First-principles data

r2SCAN run on Ta2Pd3Pt3 (Pmmm, No. 47) finished: density of states N(E) averaged over approximately EF ± 0.2 eV = 0.328 states/eV per atom
r2SCAN run on CoCu4 (P4_2/m, No. 84) finished: magnetic moment = 0.3 μ_B/atom
BEEF-vdW run on ZrW2 (P6_3/mmc, No. 194), on the lattice of TiW2 finished: calculated band-gap energy = 0.0 eV; vs experiment: unstrained ZrW2 (Fd-3m): band gap 0 eV (a metal, no gap)
PBEsol run on Sc4Bi3Se (Pm-3m), Immm order with 50% unlike pairs finished: density of states N(E) averaged over approximately EF ± 0.4 eV = 0.396 states/eV per atom, Voigt–Reuss–Hill shear modulus = 37.27 GPa, Hill-averaged Young's modulus = 94.76 GPa, maximum phonon frequency at Γ (simulation cell) = 239.1 cm⁻¹, energy relative to the Cmmm ordering = 18.19 meV per atom, VRH Poisson's ratio = 0.271
rVV10 run on C15H10O2 (P-1, No. 2) finished: wavenumber of the lowest-lying optical phonon at the Brillouin zone centre (negative if imaginary) = 36.11 cm⁻¹
r2SCAN+rVV10 run on SrCaN4 (C2), at 6 GPa finished: density of states N(E) averaged over approximately EF ± 0.2 eV = 0.399 states/eV per atom
PBEsol run on Au6In2Sb (C2/m, No. 12) finished: E_f = -0.1 eV atom⁻¹
HSE06+BSE run on NaBaP (F-43m, No. 216) finished: lowest direct exciton binding energy = 0.402 eV